Simulation summary

At the optB86b-vdW on r2SCAN geometries level, Al substituting for Si (Al$_\text{Si}$) in orthorhombic titanium disilicide [Fddd, no. 70] (element-rich limits at μ$_{i}$ = μ$_{i}$(pure element) or where a vacancy formation energy reaches zero, other compounds neglected) (remark: not checked against measurements) shows a heat of solution of bulk aluminum at the Ti-rich limit of -0.42 eV and a heat of solution of bulk aluminum at the Si-rich limit of 0.40 eV.
According to r²SCAN, F substituting for O neighboring B substituting for Si (F$_\text{O}$–B$_\text{Si}$) in sinoite (disilicon dinitride oxide) (net charge 0 e) (remark: such values missed their lab check) has a N 1s initial-state CLS (binding-energy scale, perfect-crystal reference) of one atom at a distance of 1.9 Å from the defect centre of 0.13 eV, an initial-state N 1s core-level binding-energy shift relative to the perfect crystal, averaged over 2 atoms 2.0 Å from the defect center of -0.01 eV, a N 1s initial-state CLS (binding-energy scale, perfect-crystal reference) of one atom at a distance of 3.2 Å from the defect centre of -0.13 eV, a N 1s initial-state CLS (binding-energy scale, perfect-crystal reference) of one atom at a distance of 3.4 Å from the defect centre of -0.13 eV, an initial-state N 1s core-level binding-energy shift relative to the perfect crystal, averaged over 2 atoms 3.5 Å from the defect center of 0.07 eV and an initial-state N 1s BE shift vs. pristine bulk (one atom at 3.8 Å from the defect center, lower-valued of 2 distinct environments there) of -0.11 eV.
At the r²SCAN level, an O atom (neighbours Zn at 1.94 Å (which has 4 O), Zn at 2.05 Å (4 O), In at 2.11 Å (4 O), In at 2.41 Å (6 O)) in InGaZnO$_{4}$ (amorphous, low density, 5.24 g/cm³) (pristine, quenched model 4) (remark: not checked against measurements; a learned potential made the glass) shows an initial-state ΔBE(O 1s) vs. the O mean in the defect-free film of 0.37 eV.
According to r2SCAN molecular dynamics, a lattice Hf atom given an initial recoil energy in hafnia (monoclinic baddeleyite structure, axes a < b < c, β = 99°, bonded to 7 O, 192-atom cell at 0 K, kicked about 3° off [100], 33° from pointing at a bonded neighbour, on a line that passes 1.1 Å from the O atom 1.7 Å ahead) has a max. PKA displacement (E$_{PKA}$ = 42.8 eV) of 3.44 angstrom.
According to r²SCAN, polar orthorhombic (Pca21) ZrO$_{2}$ with Ca on 3.12% of the cation sites and compensating vacancies on 1.56% of the O sites (fully relaxed Zr$_{31}$CaO$_{63}$ supercell, one special quasi-random structure) (remark: not checked against measurements) has a cell parameter a of 5.288 angstrom, a cell parameter b of 5.076 angstrom and a unit-cell dimension along the c axis of 5.116 angstrom.
According to PBEsol + a Boltzmann size-effect model, D022-TiGa$_{3}$ (orientation-averaged, single crystal, diffuse surface scattering (p = 0)) (remark: not checked against measurements; its bulk resistivity comes from a calculation that missed its lab check) has a film resistivity ρ at t = 5 nm, T = 295 K of 24.7 μΩ cm, a film resistivity ρ at t = 10 nm, T = 295 K of 18.3 μΩ cm, a film resistivity ρ at t = 20 nm, T = 295 K of 14.8 μΩ cm and a film resistivity ρ at t = 50 nm, T = 295 K of 12.7 μΩ cm.
At the r2SCAN-D4//ωB97X-D3(BJ) level, the gas-phase dissociative electron attachment e⁻ + PMe2(NHtBu) → PMe2 + NHtBu⁻ (remark: not checked against measurements) shows a thermodynamic threshold (T = 0 K) of 2.29 eV.
At the r2SCAN+rVV10 level, an m-ZrO$_{2}$ (110) slab in vacuum (P21/c, 10 cation layers) (adsorbate-free) (remark: not checked against measurements; the k-mesh can miss a band edge) shows an E$_{vac}$ − E$_{CBM}$(bulk) averaged over both faces of 1.96 eV.